Simulation summary

[DFT (r2SCAN)] monoclinic AlKS2 in C2, #5: formation energy per atom = -1.49 eV/atom
[SevenNet-0 (machine-learned potential)] orthorhombic GaW2Ta in Ama2, #40: formation energy per atom = -0.14 eV/atom
[TPSS] hexagonal RhZr3Hf3Sb2 in P-62m, #189 (remark: doubtful: it includes the strain energy of another functional's geometry): formation energy per atom = -0.68 eV/atom
[rVV10] triclinic C14H4O12 in P-1, #2: formation energy per atom = -0.27 eV/atom
[revTPSS] Mg3Pd4Hg2 in P-3m1 (remark: doubtful: it includes the strain energy of another functional's geometry): formation energy per atom = -0.46 eV/atom
[MACE-MPA-0 (machine-learned potential)] orthorhombic Ni6Pd5Co in Pmm2, #25: formation energy per atom = 0.07 eV/atom
[MS-PBEl] cubic Cr11Si5 in Pm-3m, #221 (remark: doubtful: it includes the strain energy of another functional's geometry): formation energy per atom = -0.09 eV/atom
[DFT (r2SCAN)] Ni2CuIn2 in P-3m1: formation energy per atom = -0.07 eV/atom